Simulation summary

Compound	Space group	System	Method	Result
In2GaSe3	#12	point defect V_In^0 (next to 1 In and 3 Se), 36-atom cell	HSE06+D3(BJ)	theoretical electronic gap between occupied and empty levels 0.846 eV; net spin magnetization integrated over the cell 1 μ_B; largest on-site spin moment 0.445 μ_B
Fe2CoPt3	P2/m	-	HSE06 hybrid DFT	average DOS within approximately ±0.2 eV of the Fermi level 0.375 states/eV per atom; spin polarization P close to the Fermi level -45.13 %; largest on-site spin moment 3.552 μ_B